We ran r2SCAN+rVV10 on In2GaBTe6 (P-6m2) and found that its calculated energy gap is 0.00 eV.

When Rb2TeCl3I3 (R3m) (lattice parameters set to Cs2TeCl3I3 values) is calculated with PBE0@PBE, the calculated energy gap is 3.17 eV.

We ran r2SCAN+rVV10 on Zr2TaNb2N5 (R3m) and found that its calculated energy gap is 0.00 eV.

When Mg3FeB8 (Cmmm) (+0.5% biaxial strain parallel to (001)) is calculated with DFT-PBE, the calculated energy gap is 0.00 eV.